Simulation summary

1. NiHg2CdPb2 in R-3m, (11-20) surface, 4.6 Å film: PBEsol E_surf 0.56 J m⁻²
2. NiCo2Si6 in P-3m1, (11-20) surface, 5.6 Å film: BLYP (remark: doubtful: it includes the strain energy of another functional's geometry) E_surf 0.97 J m⁻²
3. NiNbO4 (001) in P2/c, No. 13, 5.0 Å thin film: PBEsol E_surf 1.03 J m⁻²
4. HfO2 in P21212, (010) surface, 10.3 Å film: PET-MAD-S 1.6 (machine-learned potential) E_surf 3.05 J m⁻²
5. HfWO4 (010) in Cmmm, No. 65, 13.9 Å thin film: WC (remark: doubtful: it includes the strain energy of another functional's geometry) E_surf 0.97 J m⁻²
6. ZnSe (zinc(II) selenide), (110) face, 6.0 Å thin film: PBE (remark: doubtful: it includes the strain energy of another functional's geometry) E_surf 0.42 J m⁻² [measured: surface energy 0.6 J/m² ((110) face, fracture energy, fracture experiments)]
7. Al6As5P (010) in Cm, No. 8, 6.0 Å thin film: PET-OMat-S (machine-learned potential) E_surf 0.75 J m⁻²
8. ordered PbS0.8Se0.2 (11-20) in R-3m, No. 166, 8.6 Å thin film: PET-MAD-S 1.6 (machine-learned potential) E_surf 0.28 J m⁻²
9. ordered Sc0.5Al0.5N (110) in P4/mmm, No. 123, 4.3 Å thin film: PET-MAD-S 1.6 (machine-learned potential) E_surf 1.27 J m⁻²
10. GeSiO4 in C2221, (110) surface, 10.0 Å film: PBEsol E_surf 1.03 J m⁻²
11. α-quartz GeO2 in P3121, (0001) surface, 7.7 Å film: LDA (remark: doubtful: it includes the strain energy of another functional's geometry) E_surf 0.79 J m⁻²
12. alpha-Ta2C in P-3m1, (10-10) surface, 13.4 Å film: PBE (remark: doubtful: it includes the strain energy of another functional's geometry) E_surf 3.74 J m⁻²
13. Pt2CdSn (11-20) in P-6m2, No. 187, 4.1 Å thin film: LDA E_surf 1.41 J m⁻²
14. ferroelectric orthorhombic zirconium oxide (100), 8.0 Å thin film: rigid-ion Morse (force field) E_surf 2.11 J m⁻² [measured: ZrO2 (amorphous): mean surface energy 0.5 J/m² (surface in air, drop solution calorimetry)]
15. In2O3 (indium sesquioxide) in C2/c, No. 15, (001) face, 5.3 Å thin film: r2SCAN (remark: doubtful: it includes the strain energy of another functional's geometry) E_surf 0.77 J m⁻²
16. Ag2PdSn (001) in Pmmn, No. 59, 10.3 Å thin film: PBE (remark: doubtful: it includes the strain energy of another functional's geometry) E_surf 0.68 J m⁻²
17. GaAlS3 (001) in C2/m, No. 12, 6.9 Å thin film: PET-OMat-S+D3(BJ) (machine-learned potential) E_surf 0.83 J m⁻²
18. marcasite-type iron diselenide (010), 5.8 Å thin film: PBE (remark: doubtful) E_surf 0.91 J m⁻²
19. ordered GaP0.5As0.5 (100) in P-4m2, No. 115, 9.8 Å thin film: PET-OMat-S (machine-learned potential) E_surf 0.63 J m⁻²
20. HfNiSi2 (100) in Pmn2_1, No. 31, 3.8 Å thin film: PBE (remark: doubtful: it includes the strain energy of another functional's geometry) E_surf 1.44 J m⁻²
21. ordered Sc0.5In0.5N (010) in Pmmn, No. 59, 9.1 Å thin film: PBEsol E_surf 1.04 J m⁻²
22. auricupride (AuCu3), (111) face, 8.6 Å thin film: PBE (remark: doubtful: it includes the strain energy of another functional's geometry) E_surf 1.03 J m⁻²
23. VCoSi (110) in F-43m, No. 216, 11.5 Å thin film: PBE E_surf 2.69 J m⁻²
24. YScInN3 (11-20) in P3m1, No. 156, 10.0 Å thin film: PBE (remark: doubtful: it includes the strain energy of another functional's geometry) E_surf 1.98 J m⁻²